Computed values

1. monoclinic W2MoS4Se2 in Cm: rev-vdW-DF2 theoretical smallest direct gap 1.342 eV
2. monoclinic Cd3ZnSe2Te2(010) surface in Cm, 8.9 Å thick: rSCAN theoretical smallest direct gap 1.769 eV
3. SnGeO4 in P-421m, (100) surface, 9.2 Å film: PBE0@PBE theoretical smallest direct gap 4.048 eV
4. orthorhombic Ga3Sb2P(010) surface in Imm2, 18.7 Å thick: HSE06@PBE theoretical smallest direct gap 0.916 eV
5. cubic Sr2FeH6(111) surface in Fm-3m, 4.3 Å thick: HSE06 (remark: doubtful) theoretical smallest direct gap 2.574 eV
6. rhombohedral NaLaTe2 in R-3m: LDA theoretical smallest direct gap 2.098 eV
7. monoclinic PbCd4S5 in C2/m: PBE0@PBE theoretical smallest direct gap 3.024 eV
8. monoclinic InAlO3 in C2/m: HSE06@PBE theoretical smallest direct gap 4.130 eV